Computed values

Formula	Symmetry	Method	Result
ScGaTeO6	P-31c, #163	DFT-r2SCAN	electron Frohlich coupling 2.72; electron polaron binding 221 meV; electron polaron mass 2.2 m_e; mean longitudinal polar phonon 78 meV
Tl2AgI3	R-3	r2SCAN+rVV10 and r2SCAN	electron Frohlich coupling 2.71; electron polaron binding 31 meV; electron polaron mass 0.90 m_e; hole Frohlich coupling 3.72; hole polaron binding 43 meV; hole polaron mass 2.3 m_e